AgCuHgI4 in P222, orthorhombic, +2.4% (100) biaxial strain, out-of-plane dimension fixed | SevenNet-l3i5 (machine-learned potential) | E_strained − E_unstrained 3.626 meV/atom | half-trace of the in-plane stress tensor (compression negative) 0.617 GPa
pyrite-type platinum diphosphide in Pa-3, cubic, +3% (001) biaxial strain | PET-OMat-S (machine-learned potential) | E_strained − E_unstrained 33.34 meV/atom | half-trace of the in-plane stress tensor (compression negative) 10.53 GPa
Ti3Ta3C4Si2 in P3m1, trigonal, +1.6% (0001) biaxial strain | PET-OMat-S (machine-learned potential) | E_strained − E_unstrained 6.688 meV/atom | half-trace of the in-plane stress tensor (compression negative) 5.179 GPa
TaNbP4 in Cm, +2.4% uniaxial strain along [100] | DFT (PBEsol) | E_strained − E_unstrained 9.384 meV/atom | longitudinal stress in uniaxial tension (+) or compression (−) 8.056 GPa
SnGeO4 in Cmmm, orthorhombic, +0.75% [010]/[001] shear strain | rigid-ion Morse (force field) | E_strained − E_unstrained 0.166 meV/atom | stress in shear 0.669 GPa
PtAgCu2 in P2/m, monoclinic, +2% (001) biaxial strain, out-of-plane dimension fixed | SevenNet-0 (machine-learned potential) | E_strained − E_unstrained 11.93 meV/atom | half-trace of the in-plane stress tensor (compression negative) 6.138 GPa
HfTiO4 in Pmmm, +1.5% uniaxial strain along [010] | PET-OMat-S (machine-learned potential) | E_strained − E_unstrained 2.991 meV/atom | longitudinal stress in uniaxial tension (+) or compression (−) 5.396 GPa
TiSiO4 in F-43m, -1.5% biaxial strain in the (001) plane | DFT (PBE) | E_strained − E_unstrained 2.663 meV/atom | half-trace of the in-plane stress tensor (compression negative) -1.283 GPa
Al2PAs in R3m, rhombohedral, -2.4% (11-20) biaxial strain | PBE+D3(BJ) | E_strained − E_unstrained 12.89 meV/atom | half-trace of the in-plane stress tensor (compression negative) -4.009 GPa
InGa2Al3P6 in Cm, monoclinic, -1.6% uniaxial deformation along [001] | SevenNet-l3i5 (machine-learned potential) | E_strained − E_unstrained 1.196 meV/atom | longitudinal stress in uniaxial tension (+) or compression (−) -1.087 GPa
magnesium germanium nitride in P3m1, trigonal, +0.8% uniaxial deformation along [0001] | HSE06 hybrid DFT (remark: doubtful: it includes the strain energy of another functional's geometry) | E_strained − E_unstrained 2.491 meV/atom
Hf8C3N3 in C2/m, monoclinic, +1% (001) biaxial strain | PET-OMAD-S (machine-learned potential) | E_strained − E_unstrained 3.465 meV/atom | half-trace of the in-plane stress tensor (compression negative) 4.021 GPa
InGa3Se2S2 in P3m1, trigonal, -2.25% (0001) biaxial strain, out-of-plane dimension fixed | MACE-MPA-0+D3(BJ) (machine-learned potential) | E_strained − E_unstrained 9.611 meV/atom | half-trace of the in-plane stress tensor (compression negative) -2.983 GPa
Be2YN2Cl in P-6m2, +0.8% biaxial strain in the (0001) plane | DFT (PBE) | E_strained − E_unstrained 1.327 meV/atom | half-trace of the in-plane stress tensor (compression negative) 2.584 GPa
BaCaTi2O6 in P4/mmm, tetragonal, under uniaxial strain of +1% in the [110] direction, other dimensions fixed | rigid-ion Morse (force field) | E_strained − E_unstrained 1.187 meV/atom | longitudinal stress in uniaxial tension (+) or compression (−) 3.106 GPa
In2CS in R3m, rhombohedral, +1% (0001) biaxial strain | DFT (PBEsol) | E_strained − E_unstrained 2.123 meV/atom | half-trace of the in-plane stress tensor (compression negative) 1.721 GPa